Formula	Symmetry	Functional	Remark	Alloy formation enthalpy from the P4/mmm parent compounds Y2NiGa and Y2NiAl [meV/atom]
Y8Ni4Al3Ga	I4/mmm	BEEF-vdW	doubtful: it includes the strain energy of another functional's geometry	1.643